First-principles data

With r2SCAN, we obtain for the (0001) surface of Nb2Mn3Ir (P63/mmc) a surface energy of 2.51 J/m^2.